Calculated properties

Al substituting for Ge in α-quartz GeO2 (space group P3221) (11.1% Al) was studied in DFT (PBEsol), where its computed widest DOS gap near the Fermi level E$_F$ equals 3.122 eV and its computed energy separation between the highest filled and lowest empty states equals 0.045 eV. Experimentally, undoped GeO2 (hexagonal, quartz type, P3121) has a band gap of 6.6 eV.